formula, symmetry, theory, remark, heat of formation [eV per atom], measured
Ni2PdSn, "P63/mmc, hexagonal", hybrid DFT (HSE06), -, -0.18, -
YGa3Al2, "P-3m1, trigonal", DFT (r2SCAN), -, -0.34, -
ordered PbS0.25Te0.75, "R3m, rhombohedral", PET-OMat-S (machine-learned potential), doubtful: it relaxed to a cell whose proportions differ from the given one's by over 8%, -0.29, -
BaCaTe2, R-3m, PET-MAD-S 1.6 (machine-learned potential), -, -2.04, -
PdZn2, "Fm-3m, cubic", DFT (r2SCAN), -, -0.24, -
V3PtN, "Pm-3m, cubic", DFT-PBEsol, -, -0.91, -
Mn2Fe3, "Fmmm, orthorhombic", DFT (r2SCAN), -, 0.21, -
AgZnVO4, "I-4, tetragonal", WC, doubtful: it includes the strain energy of another functional's geometry, -1.57, -
VNi5, Cmmm, DFT (LDA), doubtful: it includes the strain energy of another functional's geometry, -0.19, -
Cr2MoMn, "R-3m, rhombohedral", SCAN+rVV10, doubtful: it includes the strain energy of another functional's geometry, 0.14, -
ordered Ag2ZnSiSe3.5S0.5, "P1, triclinic", DFT (r2SCAN), -, -0.49, -
MgZrFe4, "F-43m, cubic", r2SCAN+rVV10, -, -0.03, -
Au5Cu, "P4/mmm, tetragonal", SOGGA, -, -0.03, -
kesterite-type Cu2ZnSnSe4, -, mBEEF, -, -0.40, "formation enthalpy = -391.91 kJ/mol (298 K, calorimetry from elements)"
Ti4Mo, "C2/m, monoclinic", PET-OMAD-S (machine-learned potential), -, -0.05, -
Ge13C, "I-4m2, tetragonal", optB86b-vdW, doubtful: it includes the strain energy of another functional's geometry, 0.19, -
BaPbF4, "P4/mmm, tetragonal", PET-MAD-S 1.6 (machine-learned potential), -, -3.40, -
NiAlP, F-43m, DFT (r2SCAN), -, -0.56, -
Ce2O2Te, "P-3m1, trigonal", TM, -, -2.87, -
KIrSe2, "R3m, rhombohedral", DFT-PBEsol, -, -0.63, -
BeO2, "Pa-3, cubic", hybrid DFT (HSE06), -, -1.39, -
CsCl-type CoGa, -, PET-OMat-S (machine-learned potential), -, -0.27, formation enthalpy = -71 kJ/mol (B2)
HfSnS4, "Cmmm, orthorhombic", DFT-PBEsol, -, -0.88, -
BaMgSe2, "P63/mmc, hexagonal", DFT (r2SCAN), -, -1.80, -